Computed values

GGA-PBEsol gives the point defect Zn_W in W2B (I4/mcm, tetragonal) (1 in every 16 substituted) a substitution energy of 1.4 eV.
HSE predicts that the (100) surface of MgMnPd6 (I4mm, tetragonal) (5.8 Å thick film) has a density of states within about 0.2 eV of the Fermi level of 0.272 states/eV per atom, a spin polarisation near the Fermi level of -2.15 % and a largest spin moment on one atom of 4.500 μB.
GGA-PBEsol predicts that NbVW2Ti4C8 (C2/m) has a computed band gap of 0.0 eV.
SG4 gives the (110) surface of MgRu2Al3 (P4/mmm) (8.7 Å film) (remark: doubtful: it includes the strain energy of another functional's geometry) a surface energy of 2.0 J/m2.
GGA-PBEsol gives the point defect Cd_Al in Cr3Si-type Nb3Al (x_Cd = 25%) a density of states within about 0.4 eV of the Fermi level of 1.198 states/eV per atom.
GGA-PBEsol predicts that the (110) surface of Ta2MoPd (P4/mmm, tetragonal) (9.1 Å thick film) (remark: doubtful) has a density of states within about 0.2 eV of the Fermi level of 0.725 states/eV per atom.
MS-PBEl gives the point defect Al_Ni^{0} (site 1 of 3) in CoNi3Cu2Al6 (Amm2, orthorhombic) (24-atom simulation cell, with respect to the elemental phases) (remark: doubtful: it includes the strain energy of another functional's geometry) a formation energy of 1.9 eV.
GGA-PBEsol predicts that the (100) surface of NaCoF3 (Pnma) (8.4 Å film) (remark: not the ground state) has an electron affinity of 4.8 eV.
GGA-PBEsol gives the (11-20) surface of KAsSeO6 (P312, trigonal) (9.7 Å thick film) an electron affinity of 5.2 eV.
HSE predicts that the point defect V_Al^{0} in ordered YIn0.5Al0.5N2 (Pm, monoclinic) (32-atom host supercell) has a computed widest gap near the Fermi level of 1.183 eV, a computed gap between filled and empty levels of 1.183 eV, a net spin moment of the cell of 3 μB and a largest spin moment on one atom of 0.688 μB.
HSE predicts that a film, in (001) orientation, of V2W5 (parent-cubic {310} orientation, thickness of about 14 Å, with replacement of the outermost tungsten by tantalum) has a density of states within about 0.2 eV of the Fermi level of 0.544 states/eV per atom.
r2SCAN+SOC predicts that Ba2In6Sn (P-3m1) has a computed band gap of 0.0 eV.
RS-DDH predicts that the point defect S_O (site 3 of 6) in CdSn3Zn2O6 (Pm, monoclinic) (1 in every 12 substituted) has a computed widest gap near the Fermi level of 0.994 eV and a computed gap between filled and empty levels of 0.994 eV.
r²SCAN predicts that the point defect Ir_Ta in D022 TaAl3 (1 in every 9 substituted) has a density of states within about 0.4 eV of the Fermi level of 0.205 states/eV per atom.
SevenNet-l3i5+D3(BJ) (machine-learned potential) predicts that ordered Al0.5In0.375Ga0.125N (Cm, monoclinic) has an energy of mixing from AlGaN2 and AlInN2 in the P3m1 structure of 8.115 meV/atom.
MS-B86bl predicts that the (110) surface of InAu2Sb (P4/mmm) (11.2 Å film) has a density of states within about 0.2 eV of the Fermi level of 0.406 states/eV per atom.